* amorphous SiO2 with 4.1 OH per nm², gain peak (mostly the symmetric C-H stretch of CH2 bonded to C and N) in the infrared difference spectrum (after less before, reacting groups only, field normal to the surface, 20 cm-1 line width) of the step O-H* + SiMe3(NEt2) → O-SiMe2(NEt2)* + CH4, 1.5 nm² cell: r2SCAN+rVV10 (remark: such values missed their lab check in r2SCAN+rVV10; one small patch, and a learned potential made the glass; the product may have lower forms) harmonic wavenumber 2998 cm-1